First-principles data

We ran RPBE at r2SCAN's lattice on S on C's site next to interstitial F in 4H-SiC (P63mc) (4H polytype, charge 0, Cs symmetry, atom: the defect's F, with 3 Si, 1 S and 4 C as neighbours) and found that its highest local vibrational mode (LVM) frequency with only this atom allowed to move is 456 1/cm. We ran PBEsol on the complex formed by N on the B site and O on the N site in h-BN (at the measured lattice, charge 0, Cs symmetry, atom: the defect's O, with 2 B as neighbours) and found that its highest local vibrational mode (LVM) frequency with only this atom allowed to move is 917 1/cm. We ran r2SCAN on N on Se's site next to a vacancy of Se in 2H-WSe2 (P63/mmc) (2H polytype, at the measured lattice, charge -1, C1 symmetry, atom: the defect's N, with 3 W as neighbours) (remark: the ground state's spin is unsure) and found that its highest local vibrational mode (LVM) frequency with only this atom allowed to move is 595 1/cm, its second-highest vibrational wavenumber from the single-atom partial Hessian (all other atoms frozen) is 575 1/cm and its lowest principal Einstein frequency of the atom with the rest of the lattice held fixed is 530 1/cm. When the complex formed by As on the N site and P on the N site in α-GaN (charge +1, C1 symmetry, atom: the defect's P, with 4 Ga as neighbours) is calculated with r2SCAN, the highest local vibrational mode (LVM) frequency with only this atom allowed to move is 440 1/cm, the second-highest vibrational wavenumber from the single-atom partial Hessian (all other atoms frozen) is 429 1/cm and the lowest principal Einstein frequency of the atom with the rest of the lattice held fixed is 354 1/cm. We ran HSE06 at r2SCAN's lattice on the complex formed by N on the O site and Ta on the Hf site in HfZrO4 (Pc) (polar orthorhombic phase, Hf and Zr in alternate (001) planes, charge -2, at a 4-fold site of O, C1 symmetry, atom: the defect's N, with 1 Ta, 2 Zr, 1 Hf and 4 O as neighbours) and found that its highest local vibrational mode (LVM) frequency with only this atom allowed to move is 701 1/cm. We ran r2SCAN on P on S's site in zinc-blende ZnS (F-43m) (charge -1, Td symmetry, atom: the defect's P, with 4 Zn as neighbours) and found that its highest local vibrational mode (LVM) frequency with only this atom allowed to move is 353 1/cm, its second-highest vibrational wavenumber from the single-atom partial Hessian (all other atoms frozen) is 353 1/cm and its lowest principal Einstein frequency of the atom with the rest of the lattice held fixed is 353 1/cm. We ran r2SCAN on the complex formed by C on the O site and Ga on the Zr site in baddeleyite (ZrO2) (charge +2, at a 3-fold site of O, C1 symmetry, atom: the defect's C, with 2 O, 1 Ga and 1 Zr as neighbours) and found that its highest local vibrational mode (LVM) frequency with only this atom allowed to move is 1032 1/cm, its second-highest vibrational wavenumber from the single-atom partial Hessian (all other atoms frozen) is 965 1/cm and its lowest principal Einstein frequency of the atom with the rest of the lattice held fixed is 435 1/cm. When S on the O site in wurtzite ZnO (charge 0, C3v symmetry, atom: the defect's S, with 4 Zn as neighbours) is calculated with r2SCAN, the highest local vibrational mode (LVM) frequency with only this atom allowed to move is 338 1/cm, the second-highest vibrational wavenumber from the single-atom partial Hessian (all other atoms frozen) is 337 1/cm and the lowest principal Einstein frequency of the atom with the rest of the lattice held fixed is 335 1/cm. When the complex formed by Be on the Ga site and S on the As site in zinc-blende GaAs (F-43m) (charge 0, C3v symmetry, atom: the defect's S, with 1 Be and 3 Ga as neighbours) is calculated with r2SCAN, the highest local vibrational mode (LVM) frequency with only this atom allowed to move is 243 1/cm, the second-highest vibrational wavenumber from the single-atom partial Hessian (all other atoms frozen) is 242 1/cm and the lowest principal Einstein frequency of the atom with the rest of the lattice held fixed is 224 1/cm. We ran r2SCAN on the complex formed by Cl on the Se site and N on the Se site in zinc-blende ZnSe (F-43m) (charge 0, Cs symmetry, atom: the defect's N, with 4 Zn as neighbours) and found that its highest local vibrational mode (LVM) frequency with only this atom allowed to move is 568 1/cm, its second-highest vibrational wavenumber from the single-atom partial Hessian (all other atoms frozen) is 523 1/cm and its lowest principal Einstein frequency of the atom with the rest of the lattice held fixed is 492 1/cm. When Be on the Ga site in beta-Ga2O3 (C2/m) (charge -1, at a 4-fold site of Ga, Cs symmetry, atom: the defect's Be, with 4 O as neighbours) is calculated with PBEsol at r2SCAN's lattice, the highest local vibrational mode (LVM) frequency with only this atom allowed to move is 688 1/cm. When the complex formed by N on the O site and an O vacancy in rutile SnO2 (P42/mnm) (charge +1, Cs but nearly C2v symmetry, atom: the defect's N, with 3 Sn as neighbours) is calculated with r2SCAN, the highest local vibrational mode (LVM) frequency with only this atom allowed to move is 798 1/cm, the second-highest vibrational wavenumber from the single-atom partial Hessian (all other atoms frozen) is 660 1/cm and the lowest principal Einstein frequency of the atom with the rest of the lattice held fixed is 240 1/cm.